Computed values

Task: estimate the DFT-r2SCAN result for Ti4RhIr (C2/m).
Answer: Fermi-level DOS projected onto Ti 3d orbitals (per eV per Ti atom) 0.40, Fermi-level DOS projected onto Rh 4d orbitals (per eV per Rh atom) 0.18 and Fermi-level DOS projected onto Ir 5d orbitals (per eV per Ir atom) 0.12

Q: What does DFT-r2SCAN give for Hf3FeZn2 (Cmmm)?
A: The ⟨V_Bader⟩(Hf) is 15.7 Å3, the ⟨V_Bader⟩(Fe) is 18.6 Å3 and the ⟨V_Bader⟩(Zn) is 18.7 Å3.

Task: estimate the r²SCAN shifted to the HSE06 gap result for KTP-type KGa(PO4)F.
Answer: long-wavelength refractive index 1.57, high-frequency dielectric constant 2.46, index of refraction at 589 nm 1.58, Δn(λ → ∞) 0.008, Δn at 589 nm 0.008 and Abbe number (ν_d) 82

Task: estimate the DFT-r2SCAN result for Mg3Rh2Ag (Cmmm).
Answer: optical reflectivity R at 450 nm 50 %, optical reflectivity R at 550 nm 60 %, optical reflectivity R at 633 nm 63 % and optical reflectivity R at 650 nm 64 %